Calculated properties

Chlorine on the selenium site (Cl<sub>Se</sub>) (site 2 of 7) in TiPt<sub>3</sub>SSe<sub>7</sub> (Pm) (1 in 14) was studied in PBE+D3(BJ) (remark: doubtful), where its density of states within about 0.4 eV of the Fermi energy equals 0.297 states/eV per atom.

CsO<sub>2</sub> (I4/mmm) (under -2% of biaxial strain in the (001) plane) was studied in r²SCAN, where its density of states within about 0.4 eV of the Fermi energy equals 1.467 states/eV per atom.

Within r²SCAN, Sb substituting for Sn (site 4 of 5) in SiSn (R3m) (20% Sb) (remark: doubtful) is found to have a density of states within about 0.4 eV of the Fermi energy of 0.322 states/eV per atom.

Within PBEsol, Ba<sub>4</sub>Pt<sub>2</sub>LiAuAs<sub>4</sub> (Imm2) (remark: doubtful) is found to have a density of states within about 0.4 eV of the Fermi energy of 0.375 states/eV per atom.

Hf<sub>5</sub>C<sub>4</sub>N (R-3m) was studied in PBEsol, where its density of states within about 0.4 eV of the Fermi energy equals 0.155 states/eV per atom.

A neutral interstitial copper atom (Cu<sub>i</sub>) in Si<sub>13</sub>C<sub>3</sub> (Pm) (32-atom cell) was studied in r²SCAN, where its density of states within about 0.4 eV of the Fermi energy equals 0.119 states/eV per atom.

Within LDA, Ti3VSi4 (Pmmm) is found to have a density of states within about 0.4 eV of the Fermi energy of 0.656 states/eV per atom.

Sb substituting for Se (site 1 of 3) in Pt2SSe3 (P3m1) (1 in 12) was studied in LDA (remark: doubtful: the average over energy may be far from the value at the Fermi level itself, and can even change the other way), where its density of states within about 0.4 eV of the Fermi energy equals 0.276 states/eV per atom.